DFT results

At the r2SCAN with HSE06 band edges level, the B_O defect in rutile GeO2 (P4_2/mnm) shows a most positive stable charge state of 5 e and a q_min (lowest stable charge state) of -1 e.